Q: What does r2SCAN ΔSCF give for the complex formed by a Ga-on-Zn antisite and Zn-site Mg (GaZn–MgZn) in InGaZnO$_4$ (IGZO) (P2/m, monoclinic) (Ga and Zn ordered in rows, charge +1, atom: O with 3 Ga at 1.86 to 2.37 Å and 1 Mg at 1.99 Å, 1.9 Å from the defect) (remark: such values missed their lab check)?
A: The oxygen 1s core-electron binding energy minus its value at the same site in the defect-free lattice is 0.66 eV, the O 1s binding energy minus its site-averaged value in the defect-free lattice is 0.73 eV, the initial-state contribution to the O 1s core-level shift relative to the same site in the perfect crystal is 0.44 eV and the final-state contribution to the O 1s core-level shift relative to the same site in the perfect crystal is 0.22 eV.

Task: estimate the r2SCAN ΔSCF on r2SCAN+rVV10 geometries result for an O atom (in O2; bonded to O, and to Si of the surface) of reacted O3 (split into CH3O (with CH3 from the slab, with no bond to the surface) and O2 (on C and Si)) on amorphous SiO$_2$ with a surface Si-CH$_3$ density of 4.1 nm⁻² (coverage 0.69 per nm²) (remark: not checked against measurements; one small patch, and a learned potential made the glass; other products may be lower).
Answer: O 1s core-level shift with respect to O bound to another O in gaseous O$_3$ -3.67 eV, O 1s initial-state shift vs O bound to O in gaseous O$_3$ -2.12 eV and O 1s final-state shift with respect to O bound to O in gas-phase O$_3$ -1.55 eV

Task: estimate the r2SCAN ΔSCF result for tetragonal STO (I4/mcm, tetragonal) (atom: O with 2 Ti at 1.96 Å and 4 Sr at 2.67 to 2.85 Å) (remark: such values missed their lab check).
Answer: O 1s binding energy minus its site-averaged value in the defect-free lattice 0.00 eV

Task: estimate the RPBE ΔSCF on r2SCAN+rVV10 geometries result for an O atom (bonded to C, and to Si of the surface; accepting an H bond from O) of intact adsorbed hexafluoroacetylacetone (enol) on bare (010) surface of NiSi (space group Pnma, b < a and b < c) (coverage 0.89 per nm²) (remark: not checked against measurements; the thin slab distorts; the surface is metastable, as it has a lower form).
Answer: core-level O 1s binding-energy shift (relative to O bonded to C in gaseous Hhfac, after adding the adsorbate-free surface's work function) -1.89 eV

Q: What does LAK ΔSCF on r2SCAN geometries give for an O atom (of a hydroxyl; neighbours Zn at 1.98 Å (which has 5 O), In at 2.24 Å (5 O); H at 0.999 Å; 1.0 Å from the defect) at interstitial H (charge -1; as a hydroxyl; nearest metals Zn at 2.4 Å, Zn at 2.4 Å, Zn at 2.5 Å, In at 2.7 Å and In at 3.0 Å) in amorphous ternary oxide containing indium and zinc in a mole ratio of 1 to 1 (remark: a learned potential made the glass; it may ionize in a larger cell; metals trap two of the electrons, and in HSE06 such forms are almost never as stable as charge +1; without the cell's charged background, about 0.2 eV higher per unit of positive charge)?
A: The ΔE$_B$(O 1s) with respect to the pristine-film O average is 0.19 eV.